Computed values

With PBE, we obtain for Ni₃BAs (space group Cmcm, orthorhombic) a formation energy from the elements of -0.1 eV per atom.